First-principles data

| compound | symmetry | functional | mean Bader charge (La) [e] | mean Bader charge (Zn) [e] | mean Bader charge (Si) [e] |
|---|---|---|---|---|---|
| La3Zn2Si2 | C2/m, No. 12 | r²SCAN | 1.26 | -0.65 | -1.24 |